one N atom replacing one O atom in amorphous In-Ga-Zn oxide (In:Ga:Zn atomic ratio 2:2:1)
functional: HISS
remark: a learned potential made the glass; not checked against measurements, and a related check on crystals missed; a single hole may be bound too weakly
standard deviation of the ε(+1/0) transition level across defect sites: 0.45 eV
standard deviation of the ε(0/-1) transition level across defect sites: 0.37 eV
width (standard deviation) of the distribution over sites of VBM-referenced (+1/0) transition levels: 0.43 eV
width (standard deviation) of the distribution over sites of VBM-referenced (0/-1) transition levels: 0.41 eV